We ran SG4 on neutral Sn(Si) (site 4 of 5) in C₃Ge₃Si₅Sn (#25) (simulation box of 48 atoms) and found that its density of states within about 0.4 eV of the Fermi level is 0.128 states/eV per atom.